Calculated properties

## SrZrAu2 (space group P4/mmm, #123)
AM05 results
ΔHf: -0.5 eV atom⁻¹

## Y2Cu2Zn (space group Immm, #71)
PET-MAD-S 1.6 (machine-learned potential) results
ΔHf: -0.3 eV atom⁻¹

## Ga2BiSbSe4Te2 (space group Cm, #8)
r2SCAN-L results
remark: doubtful: it includes the strain energy of another functional's geometry
ΔHf: -0.3 eV atom⁻¹

## RbKZn2As2 (space group P-3m1)
hybrid DFT (HSE06) results
ΔHf: -0.5 eV atom⁻¹

## Mg3Te2Se (space group Immm, #71)
r2SCAN+SOC results
ΔHf: -1.1 eV atom⁻¹

## MgZn2SbS4 (space group I-42m, #121)
DFT (r2SCAN) results
ΔHf: -0.7 eV atom⁻¹

## ScAsO4 (space group I41/a)
DFT (PBEsol) results
ΔHf: -2.3 eV atom⁻¹

## ordered Hf0.5Zr0.5RuBi (space group P-4m2, #115)
r2SCAN+SOC results
ΔHf: -0.3 eV atom⁻¹